- A15 AsV3, r2SCAN structure: LAK + Boltzmann transport with a constant relaxation time (remark: the same calculation in r2SCAN missed its lab check on Hall coefficients for a constant mean free path) ordinary weak-field Hall coefficient at 295 K (negative if electron-like) 7.99 ×10⁻¹⁰ m³/C
- gas-phase abstraction CuCl + H → Cu + HCl: ωB97X-D3(BJ) reaction entropy at 298 K and 1 bar 1.0 J/(mol K), zero-point contribution to the reaction enthalpy 15.5 kJ/mol
- regular near-interface C-C bond in SiO2/polar-face 4H-SiC (model 4), 1.1 Å into the 4H-SiC from interface 1, the Si face, (0001), of 4H-SiC against SiO2, total charge +1, reaction: among the atoms of C-H-C, a step that breaks C-H and forms C-C and O-H: HISS (remark: one path at one site in one model; a more direct path may be much lower; not checked against measurements) forward barrier 1.62 eV
- intermediate in the aqueous cleavage of the Si-Si bond of Si(SiH3)(OH)2-SiH3 (a cluster model of silicon) by HF with H3O⁺, 3 further explicit waters, etchant at 1 mol/L, its parts already together, associative path; at this point: adduct: B3LYP-D4/C-PCM Si-Si distance (bond to the leaving group) 2.477 Å, Si-F distance (new bond) 1.766 Å, angle between the new bond and the bond to the leaving group 179 degrees
- ZrPt [Cmcm], r2SCAN structure, axes a < c < b: r2SCAN with spin–orbit coupling + Boltzmann transport with a constant mean free path (remark: not checked against measurements; the lattice has imaginary phonons at 295 K in one or more functionals) transverse orbital magnetoresistance Δρ/ρ (averaged over three axes, with field times mean free path at 100 T nm) 1.2 %, transverse orbital magnetoresistance Δρ/ρ (averaged over three axes, with field times mean free path at 1000 T nm) 34 %, longitudinal orbital magnetoresistance Δρ/ρ (averaged over three axes, with field times mean free path at 100 T nm) 0.49 %, longitudinal orbital magnetoresistance Δρ/ρ (averaged over three axes, with field times mean free path at 1000 T nm) 11 %
- amorphous indium gallium zinc oxide with an atomic ratio of In:Ga:Zn = 2:3:1, O atom (bonded to 3 Ga; 3.57 Å from the defect) at an O vacancy (charge +2; the missing O was bonded to 1 In, 2 Ga and 1 Zn; nearest metals Ga at 1.9 Å, Ga at 2.2 Å, Zn at 2.3 Å, In at 2.7 Å and Ga at 3.0 Å): DFT-r2SCAN (remark: such values missed their lab check; a learned potential made the glass) quadrupole coupling C_Q of ¹⁷O 5.29 MHz, field-gradient asymmetry η 0.77
- reactant complex of the gas-phase oxidative addition Rh(C2H4)Cp + CH3OH → RhH(C2H4)(CH3O)Cp, singlet: ωB97X-D3(BJ) O-H distance (bond that the reaction breaks) 0.97 Å, O-H Mayer bond order (bond that the reaction breaks) 0.95, Rh-O distance (bond that the reaction forms) 2.20 Å, Rh-O Mayer bond order (bond that the reaction forms) 0.24, Rh-H distance (bond that the reaction forms) 2.64 Å, Rh-H Mayer bond order (bond that the reaction forms) 0.00
- the bcc Mo(110) / Ir2Si-terminated MnP-type IrSi(101) junction, listed from the bottom up, matched at 15:4 surface cells, strained by up to 2.7%, close-packed rows parallel: PBEsol with spin–orbit coupling + Landauer transport (remark: the same calculation in r2SCAN missed its lab check on sharp joins of pure metals; an idealized interface; may not be converged; a lower structure may exist) specific resistance 4.16 fΩ m², mean electron reflection probability (incident from the lower Mo) 87.4 %, mean electron reflection probability (incident from the upper IrSi) 37.0 %, Landauer conductance per area 0.1493 ×10¹⁵ S/m²
- Mo(110) + adatom, reaction Mo* + Hhfac(g) → Mo(hfac)* + 0.5 H2(g) at the added Mo atom (originally bonded to 4 Mo), 1.75 nm² cell: r2SCAN+rVV10 (remark: not checked against measurements; a state may be metastable) reaction energy of the ligand's uptake -3.88 eV
- gaseous Mo(CO)2(NH3), name: amminedicarbonylmolybdenum: ωB97M-V//ωB97X-D3(BJ) (remark: a ground state's spin is unsure) change in the cation's energy on relaxing from the neutral's geometry -0.45 eV, change in the anion's energy on relaxing from the neutral's geometry -0.04 eV
- B2Zr [P6/mmm, No. 191], AlB2-type structure, in shear on (11-20) along [0001], other stresses relaxed: DFT-r2SCAN strain normal to the plane (at 21% shear strain) 3.6 %
- MoCl5 adsorbed on bare monoclinic HfO2(-111), coverage 0.76 per nm², reacted: split into MoCl4 (on Hf and O) and Cl (on Hf), 1 Mo-Cl bond opened: r2SCAN+rVV10 (remark: not checked against measurements; other products may be lower) reactive adsorption energy from the gas (negative if exothermic) -4.79 eV
- Rh(acac)3/Rh(111), acac: acetylacetonate: r2SCAN+rVV10//rev-vdW-DF2 (remark: the same calculation in rev-vdW-DF2 missed its lab check; the slab's lower magnetic state isn't used) adsorption energy (negative if bound) -3.27 eV, formation energy (against Rh(s), CH4(g), H2O(g) and H2(g)) 15.36 eV
- wurtzite ZnO [P63mc], Sn on Zn's site, charge +2, no free-carrier scattering, 1e20 defects/cm³, averaged over directions: r2SCAN + T-matrix and Boltzmann transport (remark: this method missed its lab check on dopants that give free carriers; the defect's scattering is probably a little low; the change in the bonds probably reaches beyond the atoms calculated) lattice thermal conductivity at 300 K (with only the defect's force-constant change) 36.2 W/(m K)
- low-density a-InGaZnO4 model with ρ = 4.75 g·cm⁻³, Zn atom (bonded to 4 O; 3.82 Å from the defect) at an O vacancy (charge +2; the missing O was bonded to 1 In and 2 Ga; nearest metals In at 2.0 Å, Ga at 2.7 Å, Ga at 3.0 Å, Ga at 3.2 Å and Ga at 3.7 Å): DFT-r2SCAN (remark: not checked against measurements; a learned potential made the glass; includes a lasting rearrangement of the glass; without the cell's charged background, about 0.2 eV higher per unit of positive charge; with the core hole its sign may differ) initial-state Zn 1s binding-energy shift (relative to its element's mean in the defect-free film) -0.56 eV, initial-state Zn 1s binding-energy shift (relative to the same atom without the defect) 0.07 eV
- GaAs:C (F-43m, N_C = 6.9×10²⁰ cm⁻³, 3.12% of Ga sites), periodic array of neutral dopants, at the undoped r2SCAN lattice, no spin-orbit coupling: HSE06 on r2SCAN geometries (remark: not checked against measurements) calculated band gap of the undoped host 1.304 eV
- NiSi [Pnma, No. 62], Ti_{Si}: DFT-r2SCAN relaxation volume (192-site supercell) 3.6 Å³, distance from the defect atom to the nearest Ni atom 2.36 Å, displacement of the Ti defect atom from the center of its site 0.30 Å, Bader charge of the Ti defect atom 1.45 e
- zircon (O4SiZr), N_{O}, charge 0, spin 1/2, about Cs symmetry, nucleus: Zr with 7 O at 2.13 to 2.33 Å and 1 N at 2.28 Å, 2.28 Å from the atom with the most spin: r2SCAN on HSE06 geometries (remark: the isotropic part is numerically unsure by about 3 MHz; the isotropic part lacks core polarization; in a test radical the isotropic part was over 25% off the all-electron value) isotropic ⁹¹Zr hyperfine coupling a 9.59 MHz
- diamond cubic Si [Fd-3m], W on Si's site, neutral, 2 unpaired electrons, 1e20 defects/cm³: PBEsol (partly with r2SCAN force constants) + T-matrix and Boltzmann transport (remark: the same calculation in r2SCAN missed its lab check; leaves out scattering by the defect's spin or reorientation; from a small supercell, whose images affect the defect strongly) mean phonon-defect scattering rate from the force-constant change alone (1 THz) 0.20 ns⁻¹, mean phonon-defect scattering rate from the force-constant change alone (1.5 THz) 1.1 ns⁻¹, mean phonon-defect scattering rate from the force-constant change alone (2 THz) 4.4 ns⁻¹, mean phonon-defect scattering rate from the force-constant change alone (3 THz) 140 ns⁻¹, mean phonon-defect scattering rate from the force-constant change alone (4 THz) 150 ns⁻¹, mean phonon-defect scattering rate from the force-constant change alone (6 THz) 93 ns⁻¹
- zinc blende GaP [F-43m, No. 216], Vac_{P}-Vac_{Ga} complex, charge +1, spin 1/2, about Cs symmetry, nucleus: Ga with 4 P at 2.35 to 2.38 Å, 2.35 Å from the atom with the most spin: r2SCAN on HSE06 geometries net spin on the atom (in its Voronoi cell) 0.003 electrons
- (10-14)-oriented CoCl2 surface, reaction Co* + 2 Cl* + CH3OH(g) → Co vacancy + CoCl(OCH3)(g) + HCl(g) at a top Co atom (originally bonded to 5 Cl), 1.49 nm² cell: rev-vdW-DF2//r2SCAN+rVV10 (remark: r2SCAN+rVV10 missed its lab check on which materials etch) overall reaction energy per atom removed 2.63 eV
- amorphous Si3N4 film surface with NH2 and NH site densities of 4.3 and 4.3 nm⁻², respectively, reaction N-H* + MoCl5 → N-MoCl4* + HCl at a full inhibitor layer of acetic acid (bound by AcOH + NH2* → C2H3O2* + NH3; 4.3 per nm²), 1.16 nm² cell: r2SCAN+rVV10 (remark: not checked against measurements; its edge-sharing tetrahedra may be unusually reactive; one patch of a glass that a learned potential made; the by-product is still bonded; the slab has a lower form) reaction energy (from the separated reactants to an intermediate that still holds the by-product) -0.89 eV
- amorphous In-Ga-Zn oxide (In:Ga:Zn = 1:3:6), H atom (of a hydroxyl; nearest O at 0.982 and 1.72 Å; its O has Ga at 1.85 Å (which has 5 O), Ga at 2.04 Å (5 O)) at interstitial H (charge +1; as a hydroxyl; nearest metals Zn at 2.4 Å, Ga at 2.4 Å, Ga at 2.5 Å, Ga at 2.5 Å and Zn at 2.6 Å): DFT-r2SCAN (remark: such values missed their lab check, which had only other elements; a learned potential made the glass; includes a lasting rearrangement of the glass) quadrupole coupling C_Q of ²H 0.232 MHz, field-gradient asymmetry η 0.11
- Al3Sc [Pm-3m, No. 221], L12 structure, in tension along [100], other stresses relaxed: DFT-r2SCAN strain energy (at 1% tensile strain) 1.0 meV/atom, strain energy (at 2.5% tensile strain) 6.2 meV/atom, strain energy (at 5% tensile strain) 23.6 meV/atom, strain energy (at 7.5% tensile strain) 50.3 meV/atom, strain energy (at 10% tensile strain) 84.0 meV/atom, strain energy (at 12.5% tensile strain) 121.6 meV/atom